First-principles data

Calculations on YRhOsS5 in No. 3 (spin polarisation off) with r2SCAN+rVV10 yield a calculated density of 6.27 g/cc, an E_coh per atom of 5.26 eV per atom and an electronic DOS g(E_F) of 0.069 per eV per atom.
Calculations on Sc7Zr2S11 in No. 2 with r2SCAN+rVV10 yield an average voltage vs. Li down to 0.05 V of 0.29 V, a specific capacity for lithium down to 0.05 V of 694 mAh/g and a relative volume change upon reaction with lithium down to 0.05 V of 89 %.
With HSE06, we obtain for CoSc2VN4 in P-1 a ΔH_f of -1.32 eV per atom.
With HSE06, we obtain for Cs2HgS2 in No. 12 a calculated direct band gap of 3.15 eV and a calculated band gap in the presence of spin-orbit coupling of 3.09 eV.